Computed values

Q: What does DFT (r2SCAN) give for the (010) face of orthorhombic Lu4Ni2C5 in Pmm2 (no spin)?
A: The surface energy σ is 1.81 J/m2.

Task: estimate the HSE06 with spin-orbit coupling where it matters, averaged at 300 K, over all directions result for beta-Y2Si2O7 in C2/m.
Answer: direction-averaged hole mass from HSE06 2.93 m0

Task: estimate the DFT (r2SCAN) result for hexagonal Ca5As3 in P6_3/mcm.
Answer: formation energy -1.31 eV per atom

Q: What does DFT (r2SCAN) give for half-Heusler ScNiSb in F-43m?
A: The phonon thermal conductivity κph in the direction where it is highest, from the Boltzmann equation with r2SCAN at room temperature is 14.38 W m-1 K-1.

Task: estimate the Boltzmann equation in r2SCAN+U result for LuWO4 in P2/c.
Answer: coherence fraction κC/κL at room temperature (r2SCAN+U, BTE) 4.54 % and mean phonon Γ/ω at room temperature (r2SCAN+U BTE) 2.08 %

Q: What does DFT (r2SCAN) give for monoclinic SbAsTe3 in C2/m?
A: The high-frequency dielectric constant ε∞ is 33.79.

Task: estimate the hybrid DFT (HSE06) result for orthorhombic CdAlSbTe in Pmn2_1.
Answer: calculated energy band gap 1.74 eV

Task: estimate the DFT (r2SCAN) result for orthorhombic LaYCu10 in Pmmm.
Answer: incompressibility 115 GPa

Q: What does r2SCAN, with PBEsol+U's ε∞ give for orthorhombic FeAs2S4 in Pnma?
A: The static k value is 17.0.

Task: estimate the hybrid DFT (HSE06) result for MgHg2O3 in Cmc21.
Answer: calculated direct band gap 0.86 eV

Task: estimate the Boltzmann equation in r2SCAN result for alpha-Al2O3 in R-3c.
Answer: relative coherence contribution to the lattice thermal conductivity at room temperature (BTE, r2SCAN) 1.71 %, κL,max/κL,min (r2SCAN, 300 K) 1.1, smallest principal value of the lattice thermal conductivity tensor at room temperature calculated with the r²SCAN functional 34.64 W m-1 K-1, mean relative phonon linewidth at room temperature (r2SCAN) 0.7 % and direction-averaged lattice contribution to the thermal conductivity at room temperature from Boltzmann transport theory at the r2SCAN level 35.81 W m-1 K-1
When it is measured, the thermal conductivity is 35 W/(m K) (α, ceramic, 273 K).

Task: estimate the DFT (r2SCAN) result for monoclinic CsCr2Se4 in P2/m.
Answer: G-modulus 16 GPa and Young modulus 41 GPa